DFT results

compound & system & theory & remark & per-cell infrared absorption intensity summed over x and y in the surface plane [km/mol] \\
\hline
α-cristobalite SiO2(101) surface with 4.9 single silanol groups per nm² & band of the bend of OH bonded to Si (mixed with the motion of the slab's own bonds; Si-O stretch of OH bonded to Si; the lower in wavenumber of 2 such; one mode per cell) at the reacting site after the step Mg-O-H* + HfCl4 → Mg-O-HfCl3* + HCl (earlier: MgCp2 binds at O-H and loses Cp as CpH, then H2O replaces the grafted group's Cp with OH, releasing CpH), cell area 1.6 nm² & DFT (PBEsol) & not checked against measurements; the product may have lower forms; less sure, as it couples to atoms that were held; rough, from few k-points & 250 \\